First-principles data

crystal; symmetry; system; theory; result
Pd4In3Sn3; #156; -; GGA-PBEsol; E_f -0.44 eV atom⁻¹
BaSrSbCl; #160; -; r²SCAN; me* 0.45 m_e
C3H6MoN2O6; #11; -; LDA; computed energy gap 2.63 eV
TaIrCo4; #216; +1.5% biaxial strain in the (001) plane; r²SCAN; "electronic density of states near the Fermi level (within about 0.2 eV) 0.857 states/eV per atom; spin polarization around the Fermi energy -55.16 %; largest local spin magnetic moment μ_spin 1.944 Bohr magnetons"